Simulation summary

## anatase TiO2 [I41/amd], Ag on Ti's site
r2SCAN results
Q_Bader(Ag), q = +1: 1.63 e
Q_Bader(Ag), q = 0: 1.52 e
Q_Bader(Ag), q = -1: 1.36 e
Q_Bader(Ag), q = -2: 1.12 e
Q_Bader(Ag), q = -3: 0.82 e

## heavily hydrogen-doped β-Ga2O3 (C2/m) with dopants occupying 5.56% of the oxygen sites (3.2×10²¹ atoms/cm³), neutral dopant in a periodic supercell, site coordinated by 3 Ga (1 tetrahedral), undoped r2SCAN lattice parameters, C_s site symmetry, without SOC
r2SCAN results
remark: not checked against measurements; another form is close in energy, and other methods may prefer it; its carriers are neither clearly free nor bound
calculated bandgap shift upon doping, measured between the host-like band edges: 0.512 eV

## the reaction SiIOC(CH3)(CHC(CH3)(O))* → SiOC(CH3)(CHC(CH3)(O))* + I* on Si-terminated PtSi(011) (axes b < a < c)
r2SCAN+rVV10//rev-vdW-DF2 results
remark: the same calculation in rev-vdW-DF2 missed its lab check
barrier height from the adsorbed reactant to the transition state: 0.38 eV

## H atom transfer from adsorbed CH3C(CH2)NH to the Si-terminated NiSi2(111) surface, leaving CH3C(CH2)N*
RPBE//rev-vdW-DF2 results
barrier height from the adsorbed reactant to the transition state: 1.45 eV

## gas-phase dissociative electron attachment e⁻ + Si(OH)2(OMe)2 → Si(OH)(OMe)2 + OH⁻
PBE0-D3(BJ)//ωB97X-D3(BJ) results
remark: not checked against measurements
thermodynamic threshold energy at 0 K: 4.06 eV

## bare Ru(0001) slab, reaction HfCp(NMe2)3 → C11H22HfN3* + H* (by C-H scission; HfCp(NMe2)3 = (cyclopentadienyl)tris(dimethylamido)hafnium) at a full inhibitor layer of 2,2,6,6-tetramethyl-3,5-heptanedione (enol) (bound by Hthd → C11H19O2* + ½ H2; 1.9 per nm²), 1.57 nm² supercell, gas pressure 10 Pa
transition-state theory on optB88-vdW//r2SCAN+rVV10 results
remark: not checked against measurements; with estimated vibrations
activation energy of the reaction from the adsorbed state, from the local Arrhenius slope at 250 °C: 2.10 eV
base-10 logarithm of the unimolecular rate constant from the adsorbed state in s⁻¹ at 250 °C: -11.8
log10 of the reaction probability at 250 °C: -23.6

## Si_3≡Si• centre near the interface of SiO2 on Si0.75Ge0.25(001) strained to Si, 0.8 Å into the Si0.75Ge0.25 from interface 2, total charge 0, reaction: Si• + HCl → Si-Cl + H
r2SCAN results
remark: one path at one site in one model; the released atom ends up bonded, not free; not checked against measurements
E_a (forward): 0.36 eV
barrier height for the reverse reaction: 1.20 eV
reaction energy (negative = exothermic): -0.83 eV

## amorphous SiO2 with 4.1×10¹⁴ OH/cm², dicarbonyl(methylcyclopentadienyl)(nitrosyl)molybdenum adsorbed, 1.45 nm² supercell, gas pressure 10 Pa
transition-state theory on optB88-vdW//r2SCAN+rVV10 results
remark: not checked against measurements; one patch of a glass that a learned potential made; the slab has a lower form
log10(θ) at adsorption-desorption equilibrium for the intact molecule, 250 °C, reactions ignored: -2.6

## Si, zinc interstitial, net charge +1, 1 unpaired e⁻, 1E20 defects/cc, free-carrier scattering omitted
HSE06 (partly with r2SCAN force constants) + T-matrix and Boltzmann transport results
remark: the same calculation in r2SCAN missed its lab check on dopants that give free carriers; leaves out scattering by the defect's spin or reorientation
κ_L (300 K, boundary MFP 20 nm): 13.3 W/m-K
κ_L (300 K, boundary MFP 100 nm): 25.3 W/m-K
κ_L (300 K, boundary MFP 1000 nm): 39.5 W/m-K

## vacant O site in amorphous In–Ga–Zn oxide (In:Ga:Zn = 3:1:2), realization no. 7 of the 168-atom cell, electron chemical potential at the CBM, atomic reference ½O2
HISS results
remark: a learned potential made the glass; not checked against measurements
formation energy E^f[X^q] of the lowest-energy site, q = +2: 2.11 eV
formation energy E^f[X^q] of the lowest-energy site, q = 0: 2.98 eV

## a-InGaZnO4 (cooling rate 270 K/ps), O atom (bonded to 1 In and 3 Ga; 3.68 Å from the defect) at an O vacancy holding one H (charge -1; as H on metal; the missing O was bonded to 1 In, 1 Ga and 1 Zn; nearest metals Zn at 1.5 Å, Ga at 2.0 Å, In at 2.8 Å, In at 3.2 Å and Ga at 3.3 Å)
r2SCAN results
remark: such values missed their lab check; a learned potential made the glass; it may ionize in a larger cell; metals trap two of the electrons, and in HSE06 such forms are almost never as stable as charge +1
¹⁷O QCC (C_Q): 2.05 MHz
EFG tensor asymmetry: 0.51

## wurtzite Al0.83Sc0.17N with compensating vacancies on 4.17% of the cation sites and compensating vacancies on 4.17% of the N sites, stress-free, one quasi-random Al38Sc8N46 cell, single domain
r2SCAN results
C11: 302 GPa
C12: 130 GPa
C13: 107 GPa
C33: 215 GPa
C44: 97 GPa